Simulation summary

compound  space group  theory  remark  energy of mixing ΔE_mix (reference states: Hf₃N₄ and Zr₃N₄, both in space group Fd-3m) [meV per atom]
rhombohedral hafnium zirconium nitride (Hf₅ZrN₈)  #166  LDA  doubtful: it includes the strain energy of another functional's geometry  4.107